formula	symmetry	case	theory	remark	result
Si	Fd-3m, cubic	H on an interstitial site at the Frank sessile partial dislocation of interstitial type, Burgers vector 1/3⟨111⟩, line along ⟨110⟩, fault plane (111), core structure: 5/7 ring, with every atom fourfold, one defect per 15.4 Å of line	dielectric-dependent r²SCAN hybrid on r²SCAN geometries	the same calculation in r2SCAN missed its lab check	defect–dislocation binding energy at midgap E_F, q = 0 at the core and q = +1 in the bulk, positive for attraction 0.82 eV
gallium arsenide (GaAs)	F-43m, cubic	zinc interstitial at the Ga-core 30-degree Shockley partial, Burgers vector 1/6⟨112⟩, line along ⟨110⟩, glide plane (111), core structure: glide set, with its core atoms paired along the line, one defect per 16.0 Å of line	HSE06 on r²SCAN geometries	the same calculation in r2SCAN missed its lab check in Si; the core shifts or is rebuilt, so it depends on the defects' spacing	defect–dislocation binding energy for q = 0, positive for attraction 1.44 eV